Calculated properties

Calculations on SrBaIrO4 (strontium barium iridium oxide) [I4mm] with PBEsol (remark: doubtful) yield a density of states within about 0.4 eV of the Fermi level of 0.433 states/eV per atom, a spin polarisation near the Fermi level of -6.29 % and a largest spin moment on one atom of 0.170 μB.
Calculations on a Bi substitutional on Ta (Bi_Ta) in ordered Ta0.5Nb0.5N [P-6m2] (sublattice concentration 1/9) with PBE yield a density of states within about 0.4 eV of the Fermi level of 0.204 states/eV per atom.
With PBEsol, we obtain for a freestanding sheet of Sn4TeS5Se2 (remark: doubtful) a density of states within about 0.4 eV of the Fermi level of 0.118 states/eV per atom.
Calculations on diamond-cubic Ge [Fd-3m] with rev-vdW-DF2 yield a density of states within about 0.4 eV of the Fermi level of 0.055 states/eV per atom.
With PBEsol, we obtain for a Sb substitutional on Bi (Sb_Bi) in intermetallic MnBi [P63/mmc] (with 25% antimony) (remark: doubtful) a density of states within about 0.4 eV of the Fermi level of 0.759 states/eV per atom and a spin polarisation near the Fermi level of -23.83 %.
Calculations on orthorhombic TiNiSi [Pnma] with PBEsol yield a density of states within about 0.4 eV of the Fermi level of 0.534 states/eV per atom.
With r²SCAN, we obtain for a neutral missing Sn atom (v_Sn) in fluorite-type PtSn2 [Fm-3m] (supercell of 24 atoms) (remark: doubtful) a density of states within about 0.4 eV of the Fermi level of 0.328 states/eV per atom.
Calculations on an In substitutional on Mg (In_Mg) (12-fold site) in intermetallic Mg17La2 [P63/mmc] (sublattice concentration 1/34) with LAK yield a density of states within about 0.4 eV of the Fermi level of 0.375 states/eV per atom.
With r²SCAN, we obtain for ScRu3C [Pm-3m] (remark: doubtful) a density of states within about 0.4 eV of the Fermi level of 0.604 states/eV per atom.
With PBE, we obtain for Te2MoO9 [Cmmm] (remark: doubtful) a density of states within about 0.4 eV of the Fermi level of 0.117 states/eV per atom.
Calculations on a neutral Se vacancy (13-fold site) in a sheet of SrHfSe6 (32-atom cell) with r²SCAN (remark: doubtful) yield a density of states within about 0.4 eV of the Fermi level of 0.257 states/eV per atom.
With r²SCAN, we obtain for a neutral Si interstitial in FeB-type TiSi [Pnma] (32-atom cell) a density of states within about 0.4 eV of the Fermi level of 0.428 states/eV per atom.
Calculations on WGeSi [I4mm] with r²SCAN yield a density of states within about 0.4 eV of the Fermi level of 0.164 states/eV per atom.
Calculations on Sn substituting for Si in SiMoN2 [P3m1] (25% Sn) with MS2 yield a density of states within about 0.4 eV of the Fermi level of 0.156 states/eV per atom.
Calculations on a neutral missing vanadium atom (Va_V) in VTaC2 (vanadium tantalum carbide) [P4/mmm] (supercell of 32 atoms) with rSCAN yield a density of states within about 0.4 eV of the Fermi level of 0.427 states/eV per atom.
With r²SCAN, we obtain for a Cd substitutional on Ag (Cd_Ag) in intermetallic Zr3Ag [P4/mmm] (doped at 1 in 8, biaxially strained by -1% in the (001) plane) a density of states within about 0.4 eV of the Fermi level of 1.136 states/eV per atom.
With LDA, we obtain for TaTi3 [Fm-3m] a density of states within about 0.4 eV of the Fermi level of 1.998 states/eV per atom and a largest spin moment on one atom of 0.000 μB.
With r²SCAN, we obtain for a neutral missing N atom (Va_N) (next to 6 W) in VW2N3 (vanadium tungsten nitride) [P-6m2] (supercell of 24 atoms) a density of states within about 0.4 eV of the Fermi level of 0.344 states/eV per atom.
Calculations on MoAs (molybdenum arsenide) [I41md] (with +0.5% equibiaxial strain applied parallel to (001)) with r²SCAN yield a density of states within about 0.4 eV of the Fermi level of 0.621 states/eV per atom.
With PBE, we obtain for an Al substitutional on Ge (Al_Ge) (site 1 of 7) in PbGe7 (lead germanide) [P3m1] (sublattice concentration 1/28) a density of states within about 0.4 eV of the Fermi level of 0.128 states/eV per atom.
Calculations on ordered W0.75Mo0.25Si2 [Cmmm] with PBE yield a density of states within about 0.4 eV of the Fermi level of 0.132 states/eV per atom.
With PBE+D3, we obtain for intermetallic AgCuAl2 [R3m] a density of states within about 0.4 eV of the Fermi level of 0.317 states/eV per atom.
Calculations on a Sb substitutional on W (Sb_W) in TaWSSe3 [P3m1] (sublattice concentration 1/4) with rVV10 yield a density of states within about 0.4 eV of the Fermi level of 0.481 states/eV per atom.
With SCAN, we obtain for a neutral missing Ge atom (v_Ge) (site 2 of 2) in Sn3CGe2 [P3m1] (supercell of 24 atoms) a density of states within about 0.4 eV of the Fermi level of 0.296 states/eV per atom.